When LiAlZr2O6 (space group Pmm2) is calculated with rigid-ion Morse (force field), the cell volume per atom is 13 Å³/atom.